| Compound | Symmetry | Case | Functional | Remark | Calculated band gap [eV] |
|---|---|---|---|---|---|
| VMoSSe3 | P3m1 | at the lattice parameters of TaMoSSe3 | HSE06+D3(BJ) | doubtful | 0.33 |
| LuAgO | P4/nmm | - | MS2 | - | 0.00 |